Ca3SeTe2 in P-3m1
functional: PBEsol
second-order elastic constant C13: 29.96 GPa
second-order elastic constant C33: 72.07 GPa
second-order elastic constant C44: 35.74 GPa
polycrystalline Poisson's ratio ν (Hill average): 0.236
polycrystalline P-wave velocity: 4.340 km s⁻¹
transverse acoustic velocity vT in polycrystalline form: 2.550 km s⁻¹

Mn2CoPt9 in P-3m1
functional: r2SCAN
remark: not the ground state
second-order elastic constant C13: 156.8 GPa
second-order elastic constant C33: 372.0 GPa
second-order elastic constant C44: 71.45 GPa
largest single-site spin moment (m_max): 4.139 μ_B
polycrystalline Poisson's ratio ν (Hill average): 0.334
polycrystalline P-wave velocity: 4.396 km s⁻¹

tetragonal BeZnGe2N4 in I-4
functional: PBEsol
second-order elastic constant C13: 144.5 GPa
second-order elastic constant C33: 300.2 GPa
second-order elastic constant C44: 163.4 GPa
polycrystalline Poisson's ratio ν (Hill average): 0.244
polycrystalline P-wave velocity: 7.872 km s⁻¹
transverse acoustic velocity vT in polycrystalline form: 4.580 km s⁻¹

hexagonal LaPdP (lanthanum palladium phosphide) in P-6m2
functional: PBEsol
second-order elastic constant C13: 64.56 GPa
second-order elastic constant C33: 155.2 GPa
second-order elastic constant C44: 43.67 GPa
polarization-averaged intraband plasma energy: 2.462 eV
basal-plane Drude plasma energy ħω_p: 2.618 eV
c-axis Drude plasma frequency: 2.115 eV

Sr3Se2Te in P-3m1
functional: PBEsol
second-order elastic constant C13: 29.12 GPa
second-order elastic constant C33: 66.82 GPa
second-order elastic constant C44: 34.89 GPa
polycrystalline Poisson's ratio ν (Hill average): 0.239
polycrystalline P-wave velocity: 4.015 km s⁻¹
transverse acoustic velocity vT in polycrystalline form: 2.352 km s⁻¹

tetragonal intermetallic Mn2FePb in P4/mmm
functional: PBEsol
second-order elastic constant C13: 101.9 GPa
second-order elastic constant C33: 171.5 GPa
second-order elastic constant C44: 104.1 GPa
largest single-site spin moment (m_max): 2.894 μ_B
polycrystalline Poisson's ratio ν (Hill average): 0.262
polycrystalline P-wave velocity: 4.119 km s⁻¹

tetragonal intermetallic Ta2AuAl in I4/mmm
functional: PBEsol
second-order elastic constant C13: 140.4 GPa
second-order elastic constant C33: 289.0 GPa
second-order elastic constant C44: 118.4 GPa
polarization-averaged intraband plasma energy: 5.350 eV
basal-plane Drude plasma energy ħω_p: 5.934 eV
orientation-averaged ρλ product: 11.61 10⁻¹⁶ Ω m²

tetragonal intermetallic SrCa2Zn in P4mm
functional: PBEsol
second-order elastic constant C13: 14.38 GPa
second-order elastic constant C33: 34.45 GPa
second-order elastic constant C44: 14.89 GPa
polarization-averaged intraband plasma energy: 3.420 eV
basal-plane Drude plasma energy ħω_p: 3.358 eV
c-axis Drude plasma frequency: 3.541 eV